Computed values

r2SCAN+U run on AlMn3RbO8 [No. 8] finished: volume per atom = 10.6 Å3/atom
r2SCAN+rVV10 shifted to the HSE06 gap run on Ba2Cu2USe5 [C2/m] finished: RI at 589 nm (almost normal to the bc plane) = 2.84, index of refraction for b-polarized light (589 nm) = 3.11, n (λ = 589 nm, E at 4° to c) = 3.23
r2SCAN+U run on Cs3SrMn2F9 [P-3m1] finished: calculated electronic band gap = 4.88 eV
r2SCAN meta-GGA run on CrPd6Cu2 [C2/m] finished: magnetic moment = 0.00 Bohr magnetons per atom